{"formula": "alpha-zinc chloride", "case": "(110) slab, 5.8 Å thick", "xc": "PET-OMat-S (machine-learned potential)", "surface energy [J m-2]": 0.1}